{"formula": "Th2CoNi", "sg": "Amm2", "xc": "r²SCAN", "volumetric mass density [g/cm3]": 11.46, "formation energy with respect to competing phases [meV per atom]": 2, "cohesive energy per atom [eV per atom]": 5.59, "N(EF) [per eV per atom]": 0.68}
{"formula": "LiCrO2", "sg": "Pmmn", "xc": "r2SCAN+U", "volumetric mass density [g/cm3]": 4.32, "formation energy with respect to competing phases [meV per atom]": 44}
{"formula": "Hf7Ti2P", "sg": "P-6m2", "xc": "r²SCAN", "volumetric mass density [g/cm3]": 11.07, "formation energy with respect to competing phases [meV per atom]": 165, "cohesive energy per atom [eV per atom]": 5.94, "N(EF) [per eV per atom]": 0.58}
{"formula": "MoP2", "sg": "C2/m", "xc": "r²SCAN", "volumetric mass density [g/cm3]": 5.97, "formation energy with respect to competing phases [meV per atom]": 35, "cohesive energy per atom [eV per atom]": 4.66, "N(EF) [per eV per atom]": 0.22}
{"formula": "TaTeCl", "sg": "P31m", "xc": "r2SCAN+rVV10", "volumetric mass density [g/cm3]": 7.48, "cohesive energy per atom [eV per atom]": 4.81}
{"formula": "PrMg5Bi4", "sg": "P-3m1", "xc": "r²SCAN", "volumetric mass density [g/cm3]": 6.24, "formation energy with respect to competing phases [meV per atom]": 26, "N(EF) [per eV per atom]": 0.25}
{"formula": "FeRuSb4", "sg": "P2/m", "xc": "r²SCAN", "volumetric mass density [g/cm3]": 8.44, "formation energy with respect to competing phases [meV per atom]": 44, "cohesive energy per atom [eV per atom]": 3.62, "N(EF) [per eV per atom]": 0.24}
{"formula": "As2Se6S6", "sg": "R32", "xc": "r2SCAN+rVV10", "volumetric mass density [g/cm3]": 3.40, "formation energy with respect to competing phases [meV per atom]": 119, "cohesive energy per atom [eV per atom]": 2.86}
{"formula": "Co2Al3F15", "sg": "P2", "xc": "r2SCAN+U", "volumetric mass density [g/cm3]": 3.22, "formation energy with respect to competing phases [meV per atom]": 36}
{"formula": "CoCl2", "sg": "Pnnm", "xc": "r2SCAN+rVV10", "volumetric mass density [g/cm3]": 3.71, "formation energy with respect to competing phases [meV per atom]": 32, "cohesive energy per atom [eV per atom]": 3.58, "lab value": "CoCl2 (C19, R-3m): density 3.367 g/cm³; CoCl2 (R-3m): cohesive energy 3.42 eV per atom (heats of formation)"}
{"formula": "BaRuH8", "sg": "P4/nnc", "xc": "r²SCAN", "volumetric mass density [g/cm3]": 3.92, "formation energy with respect to competing phases [meV per atom]": -26, "cohesive energy per atom [eV per atom]": 3.03}
{"formula": "KCuBr4", "sg": "P21/c", "xc": "r2SCAN+rVV10", "volumetric mass density [g/cm3]": 3.99, "formation energy with respect to competing phases [meV per atom]": 53, "cohesive energy per atom [eV per atom]": 2.66}
{"formula": "CrRuP4", "sg": "P2/m", "xc": "r2SCAN+rVV10", "volumetric mass density [g/cm3]": 5.23, "formation energy with respect to competing phases [meV per atom]": 66, "cohesive energy per atom [eV per atom]": 4.64}
{"formula": "zinc-blende CdSe", "sg": "F-43m", "xc": "r2SCAN+rVV10", "volumetric mass density [g/cm3]": 5.60, "formation energy with respect to competing phases [meV per atom]": -376, "cohesive energy per atom [eV per atom]": 2.74, "lab value": "density 5.66 g/cm³ (zinc blende); CdSe (P63mc): cohesive energy 108.8 kcal/mol (atomization energy per formula unit)"}
{"formula": "W3MoO8", "sg": "P1", "xc": "r²SCAN", "volumetric mass density [g/cm3]": 9.70, "formation energy with respect to competing phases [meV per atom]": -7, "cohesive energy per atom [eV per atom]": 6.47, "N(EF) [per eV per atom]": 0.15}
{"formula": "Lu4Hf3N4S6", "sg": "Pm", "xc": "GGA-PBEsol", "volumetric mass density [g/cm3]": 8.24}
{"formula": "BaLa3PS4", "sg": "Cmc21", "xc": "GGA-PBE", "volumetric mass density [g/cm3]": 4.49, "formation energy with respect to competing phases [meV per atom]": 31, "cohesive energy per atom [eV per atom]": 5.40}
{"formula": "LaRh6Ge4", "sg": "P-6m2", "xc": "r²SCAN", "volumetric mass density [g/cm3]": 10.03, "formation energy with respect to competing phases [meV per atom]": -41, "cohesive energy per atom [eV per atom]": 5.51, "N(EF) [per eV per atom]": 0.35}
{"formula": "KI2", "sg": "I4/mmm", "xc": "r2SCAN+rVV10", "volumetric mass density [g/cm3]": 3.71, "formation energy with respect to competing phases [meV per atom]": 38, "cohesive energy per atom [eV per atom]": 2.38}
{"formula": "Na6MgSe3S", "sg": "P63mc", "xc": "r2SCAN+rVV10", "volumetric mass density [g/cm3]": 2.71, "formation energy with respect to competing phases [meV per atom]": 19, "cohesive energy per atom [eV per atom]": 3.11}
{"formula": "TaRhAs", "sg": "Pnma", "xc": "r²SCAN", "volumetric mass density [g/cm3]": 12.97, "formation energy with respect to competing phases [meV per atom]": 118, "cohesive energy per atom [eV per atom]": 5.94, "N(EF) [per eV per atom]": 0.56}
{"formula": "MoCl3", "sg": "P-62m", "xc": "vdW-DF3-opt2", "volumetric mass density [g/cm3]": 3.52, "lab value": "MoCl3 (α, C2/m): density 3.74 g/cm³"}
{"formula": "Y3Mn5O12", "sg": "Pm", "xc": "r²SCAN", "volumetric mass density [g/cm3]": 5.64, "formation energy with respect to competing phases [meV per atom]": 31, "cohesive energy per atom [eV per atom]": 5.91, "N(EF) [per eV per atom]": 0.11}
{"formula": "LaRh3TlS2", "sg": "R-3m", "xc": "GGA-PBE", "volumetric mass density [g/cm3]": 8.36, "formation energy with respect to competing phases [meV per atom]": 121, "cohesive energy per atom [eV per atom]": 4.98, "N(EF) [per eV per atom]": 0.46}
{"formula": "MgNi2Ge", "sg": "Fm-3m", "xc": "r²SCAN", "volumetric mass density [g/cm3]": 7.14, "cohesive energy per atom [eV per atom]": 3.97, "N(EF) [per eV per atom]": 0.509}
{"formula": "Cs2NiAs2", "sg": "Pmma", "xc": "r²SCAN", "volumetric mass density [g/cm3]": 4.38, "formation energy with respect to competing phases [meV per atom]": 42, "cohesive energy per atom [eV per atom]": 2.85}
{"formula": "SrHgSn", "sg": "P63mc", "xc": "r²SCAN", "volumetric mass density [g/cm3]": 7.69, "cohesive energy per atom [eV per atom]": 2.48, "N(EF) [per eV per atom]": 0.08}
{"formula": "Yb2AlTaO6", "sg": "Fm-3m", "xc": "r²SCAN", "volumetric mass density [g/cm3]": 9.54, "formation energy with respect to competing phases [meV per atom]": 100, "cohesive energy per atom [eV per atom]": 6.52}
{"formula": "Sr4Fe4O11", "sg": "Pmm2", "xc": "r²SCAN", "volumetric mass density [g/cm3]": 5.40, "formation energy with respect to competing phases [meV per atom]": 14, "cohesive energy per atom [eV per atom]": 5.34}
{"formula": "CoNiSn", "sg": "P63/mmc", "xc": "r²SCAN", "volumetric mass density [g/cm3]": 9.52, "formation energy with respect to competing phases [meV per atom]": 279, "cohesive energy per atom [eV per atom]": 4.07, "N(EF) [per eV per atom]": 0.63}
{"formula": "Sr2SnMoO6", "sg": "P21/c", "xc": "r2SCAN+U", "volumetric mass density [g/cm3]": 6.16, "formation energy with respect to competing phases [meV per atom]": 22}
{"formula": "WOF4", "sg": "I4", "xc": "r2SCAN+U+rVV10", "volumetric mass density [g/cm3]": 5.80, "formation energy with respect to competing phases [meV per atom]": -18, "lab value": "WOF4 (monoclinic, C2/m): density 5.07 g/cm³"}